Ti on Si's site next to interstitial O in 4H-SiC [P63mc] (4H polytype, charge -1, spin 1/2, on the quasi-cubic site of Si, about Cs symmetry) was studied in HSE06 (remark: this charge is never the stable one; sensitive to the k-mesh), where its net spin on all the C atoms equals 0.17 electrons, its net spin on all the O atoms equals 0.01 electrons, its net spin on all the Si atoms equals 0.35 electrons and its net spin on all the Ti atoms equals 0.47 electrons.